DFT results

formula & symmetry & case & functional & remark & result \\
\hline
AgYTeS & Cmm2 & - & GGA-PBEsol & - & ΔH$_f$ -1.13 eV/atom \\
Co4Pt3Mn2 & C2/m & - & GGA-PBEsol & - & ρ$_{calc}$ 13.68 g/cc; mean nearest-neighbor separation 2.513 Å; lattice parameter a 11.04 Å; lattice constant b 3.647 Å; c-axis length 5.913 Å; angle between the a and c axes of the conventional cell 108.4 ° \\
Ti6PdBi & Pm-3 & neutral Bi vacancy, 32-atom cell & PBEsol+DMFT & - & largest long-lived d-shell local moment in the paramagnetic state 0.238 μ_B; highest instantaneous on-site magnetic moment of the d electrons 1.693 μ_B \\
ZrCu$_2$Tl$_2$S$_4$ & C2/m & - & GGA-PBEsol & - & Voigt–Reuss–Hill shear modulus 25.04 GPa; Young's modulus (Voigt–Reuss–Hill average) 64.91 GPa; VRH Poisson's ratio 0.296; polycrystalline longitudinal sound velocity 3.542 km s⁻¹; aggregate shear-wave velocity V$_S$ 1.906 km s⁻¹ \\
AgNi$_3$CoNb & R3m & - & r2SCAN meta-GGA & - & average DOS within approximately ±0.4 eV of the Fermi level 0.830 states/eV per atom; ΔH$_{mix}$ relative to NbCo$_4$Ag (F-43m) and NbNi$_4$Ag (F-43m) 46.32 meV atom⁻¹ \\
TlHgRbCl$_6$ (11-20) surface & P312 & film 3.4 angstroms in thickness & r2SCAN meta-GGA & - & electron affinity χ 4.33 eV \\
Ag2ZnSiS4 & Pmn21 & - & GGA-PBEsol & - & aggregate shear-wave velocity V$_S$ 2.225 km s⁻¹; Debye temperature from elastic constants 274.1 K \\
Ga$_4$ZnLiCo$_6$ & I4/mmm & - & r²SCAN+rVV10 & - & average DOS within approximately ±0.4 eV of the Fermi level 0.635 states/eV per atom; ΔH$_{mix}$ relative to Co$_3$ZnGa$_2$ (P4/mmm) and Co$_3$LiGa$_2$ (P4/mmm) -17.23 meV atom⁻¹ \\
Ni$_5$Pt$_2$Mn$_3$ (1 1 0) surface & Pmmm & film 6.3 angstroms in thickness & GGA-PBEsol & - & E$_{vac}$ − E$_F$ 5.07 eV \\
gallium telluride & R-3m & - & rVV10 & doubtful: it relaxed to a cell whose proportions differ from the given one's by over 8% & average DOS within approximately ±0.4 eV of the Fermi level 0.055 states/eV per atom; Voigt–Reuss–Hill shear modulus 15.15 GPa; Young's modulus (Voigt–Reuss–Hill average) 38.23 GPa; VRH Poisson's ratio 0.262 \\
Al$_2$Ga$_3$P$_4$Sb (0 1 0) surface & Imm2 & film 7.9 angstroms in thickness & sX-LDA & - & VBM depth below vacuum 5.14 eV \\
CaIr2SiGe & I4mm & (100) surface, 4.1 Å film & PET-OMat-S (machine-learned potential) & - & E$_{surf}$ 1.51 J m⁻² \\